Computed values

| formula | symmetry | system | functional | result |
|---|---|---|---|---|
| MnPt4Li3 | Pmmm | - | MACE-MPA-0 (machine-learned potential) | heat of formation -0.5 eV atom⁻¹ |
| In3Ag2Co2Sb3 | P3m1 | at the lattice parameters of In3Cu2Co2Sb3 | DFT (r2SCAN) | average nearest-neighbor distance 2.586 Å; average Ag-site bond length (8 nearest neighbors) 2.781 Å |